LDA gives LuTaO4 (P-4m2, tetragonal) a calculated band gap of 2.02 eV.
PBE0 predicts that Hf2TiSiO8 (Cmm2) has a calculated band gap of 4.50 eV.